Simulation summary

Task: estimate the r²SCAN+rVV10//rev-vdW-DF2 result for the reaction MoO2Br2* → MoO2Br* + Br* on Mo/Si-terminated tetragonal MoSi2(110) (remark: the same calculation in rev-vdW-DF2 missed its lab check; it probably has a faster way to split).
Answer: activation barrier from the adsorbed reactant 0.30 eV and energy of the transition state relative to the gas-phase reactant -3.91 eV

Task: estimate the r²SCAN+rVV10//rev-vdW-DF2 result for the reaction CH2C(O)CHC(CH)O* → CH2C(O)CHCO* + CH* on Pt(111) (remark: the same calculation in rev-vdW-DF2 missed its lab check).
Answer: activation barrier from the adsorbed reactant 0.81 eV

Task: estimate the optB88-vdW//rev-vdW-DF2 result for the formation of COOH* and H* from HCOOH* on the Rh(211) slab with Cp preadsorbed at a surface density of 1.7 nm⁻² (A = 1.78 nm²) (remark: the same calculation in rev-vdW-DF2 missed its lab check on clean surfaces' barriers; the barrier may be too high, as the path starts above the reactants' lowest state; the layer rearranges into a higher form than its reference, and a lower one may exist; the search may have missed a lower arrangement of the layer; the saddle is mainly another motion than the bond's breaking).
Answer: activation barrier from the adsorbed reactant 0.52 eV and reverse activation barrier from the separately adsorbed products 1.17 eV

Task: estimate the RPBE//rev-vdW-DF2 result for the reaction MoH2(NH3)Cp2* → MoH2Cp2* + NH3* on Mo/N-terminated β-Mo2N(001) (remark: an adsorbate's ring lies on the surface, and has nearly left its metal; the barrier may be far too high, as the path may not begin at the reactant's lowest pose).
Answer: activation barrier from the adsorbed reactant 0.72 eV